First-principles data

DFT-r2SCAN run on HfZr₁₂Al₃ (space group P4/mmm, No. 123), V_Zr⁰ center (site 5 of 5), 32-atom host supercell finished: average displacement of first-nearest-neighbor atoms away from the defect site = -0.012 Å, maximum host-atom displacement = 0.056 Å
DFT-r2SCAN run on LaYGa₂ (space group P4/mmm, No. 123), V_La⁰ center, 32-atom host supercell finished: average displacement of first-nearest-neighbor atoms away from the defect site = -0.091 Å, maximum host-atom displacement = 0.313 Å
DFT-r2SCAN run on YRhBC (space group P4/nmm), neutral C-on-B antisite, 32-atom cell finished: average displacement of first-nearest-neighbor atoms away from the defect site = -0.124 Å, maximum host-atom displacement = 0.124 Å
DFT-r2SCAN run on LaAu3In4 (space group P4/mmm), neutral In vacancy, 32-atom cell finished: average displacement of first-nearest-neighbor atoms away from the defect site = 0.037 Å, maximum host-atom displacement = 0.126 Å
DFT-r2SCAN run on NbTi3O8 (space group Pmm2), neutral Ti vacancy (site 2 of 3), 24-atom cell finished: average displacement of first-nearest-neighbor atoms away from the defect site = 0.164 Å, maximum host-atom displacement = 0.475 Å
DFT-r2SCAN run on Co₂PtNiAl₄ (space group R3̄m, No. 166), Co_Ni⁰ center, 32-atom host supercell finished: average displacement of first-nearest-neighbor atoms away from the defect site = -0.028 Å, maximum host-atom displacement = 0.029 Å
DFT-r2SCAN run on Ti₂PtNiGe₂ (space group P4̄m2, No. 115), Ge_Ni⁰ center, 24-atom host supercell finished: average displacement of first-nearest-neighbor atoms away from the defect site = 0.120 Å, maximum host-atom displacement = 0.127 Å
DFT-r2SCAN run on GaBNP (space group Pmc21), neutral P vacancy, 32-atom cell (remark: doubtful: the result may have an error that comes from the set-up or the analysis) finished: average displacement of first-nearest-neighbor atoms away from the defect site = 0.319 Å